Calculated properties

| compound | case | method | remark | result |
|---|---|---|---|---|
| polar Pca2₁ phase of ZrO2 with 3.12 cat.% Al and H on 1.56% of anion sites | stress-free, one Zr31AlO63H SQS, most favourable unconstrained ferroelectric reversal path identified in a cell of 32 f.u. | HSE06 on r2SCAN+rVV10 geometries | not checked against measurements | ferroelectric switching energy barrier 30.8 meV per formula unit |
| amorphous SiO2 bearing 4.1 silicon-bound CH3 groups per square nanometer | O atom (in NO; bonded to N, and to Si of the surface) of reacted NO (turned into CH3NO (with CH3 from the slab, on Si)), areal coverage of 0.69 per square nanometer | PBEsol ΔSCF on r2SCAN+rVV10 geometries | not checked against measurements; one small patch, and a learned potential made the glass; other products may be lower | O 1s binding energy shift relative to O bonded to 2 H in gas-phase H2O -1.54 eV |
| monoclinic ZrO2(-111) hydroxylated to 4.5 bridged OH groups/nm² | intact adsorbed Zr(NEtMe)4, areal coverage of 0.75 per square nanometer | r2SCAN on r2SCAN+rVV10 geometries | a bond of the surface opens | adsorption-induced vacuum level shift ΔE_vac (relative to the surface without adsorbate) -0.40 eV |
| monoclinic HfO2(001) hydroxylated to 7.6 bridged OH groups/nm² | F atom (in ClF2; bonded to Cl, and to Hf of the surface) of reacted ClF3 (split into ClF2 (on Hf and O) and F (on Hf)), areal coverage of 0.95 per square nanometer | HSE06 ΔSCF on r2SCAN+rVV10 geometries | its lab check passed, but had no case like this; other products may be lower | F 1s core-level binding energy (CLBE, from the surface's pre-adsorption vacuum level, aligned to one measured peak) 690.09 eV |
| 2H-aluminum nitride | complex of Li on the Al site and C on the N site (LiAl–CN), charge 0, spin 1/2, about Cs symmetry, nucleus: Al with 3 N at 1.84 to 2.01 Å, 1 C at 1.90 Å and 2 Al at 2.53 Å, 1.9 Å from the atom with the most spin | HSE06 hybrid DFT | this charge is never the stable one; the isotropic part lacks core polarization | aluminum-27 A-tensor principal value closest to zero -32.7 MHz; aluminum-27 A-tensor principal value ranked second by magnitude -33.4 MHz; largest-magnitude principal component of A(²⁷Al) -34.9 MHz |
| the gas-phase insertion B(CH3)3 + GeH2 → CH3B(CH3)GeH2CH3 | - | transition-state theory with Eckart tunneling on PW6B95-D3(BJ)//ωB97X-D3(BJ) | the same calculation in ωB97M-V missed its lab check on rates; overstated, as the saddle lies below the reactants; may be far slower at low pressure | base-10 logarithm of the limiting high-pressure rate constant k∞ in cm³ molecule⁻¹ s⁻¹ at 100 °C -9.4; base-10 logarithm of the limiting high-pressure rate constant k∞ in cm³ molecule⁻¹ s⁻¹ at 200 °C -9.5; base-10 logarithm of the limiting high-pressure rate constant k∞ in cm³ molecule⁻¹ s⁻¹ at 300 °C -10.0; base-10 logarithm of the limiting high-pressure rate constant k∞ in cm³ molecule⁻¹ s⁻¹ at 400 °C -10.5 |
| bare Ge(100), with buckled dimers (p(2×2)) | surface Ge atom (bonded to 3 Ge, and to Mo of the adsorbate; 1.8 Å below the adsorbate-free surface's top heavy atom) beside the adsorbed product of the step MoO2Cl* → MoO2* + Cl* (earlier: MoO2Cl2 dissociates at its bond to Cl), coverage 0.78 per nm² | r2SCAN ΔSCF on r2SCAN+rVV10 geometries | its lab check passed, but had no case like this; a 3p hole stands in for the 3d one; the product may have lower forms | Ge 3d5/2 core-level binding energy (CLBE, from the surface's pre-adsorption vacuum level, aligned to one measured peak) 33.52 eV; Ge 3d5/2 core-level shift with respect to the substrate line -0.28 eV; initial-state term of ΔEB(Ge 3d5/2) relative to the substrate line -0.27 eV; core-hole screening contribution to the Ge 3d5/2 BE shift relative to the substrate signal -0.01 eV |
| three-step thermal ALD process for TiSi2 with a Ti(C6H6)2 dose, a SiH4 dose and a H2 dose, in that order, on Si/Ti-terminated C54-TiSi2(131) (cell axes a < b < c) | doses: 10 Pa for 2 s then 100 Pa for 10 s then 100 Pa for 10 s, with 5 s purges | a mean-field microkinetic model on RPBE//rev-vdW-DF2 (worse than guessing on published processes) | this model missed its lab check; the model has no sink for the precursor's carbon, so any that stays limits growth; saturation is unsure, as dense layers rebuild the surface; no growth of TiSi2; that may be false, as this functional puts deposition too far uphill | net Si growth per cycle at 100 °C 0.00 atoms/nm²; net Ti growth per cycle at 100 °C 0.00 atoms/nm²; net Si growth per cycle at 200 °C 0.00 atoms/nm²; net Ti growth per cycle at 200 °C 0.00 atoms/nm²; net Si growth per cycle at 300 °C 0.00 atoms/nm²; net Ti growth per cycle at 300 °C 0.00 atoms/nm² |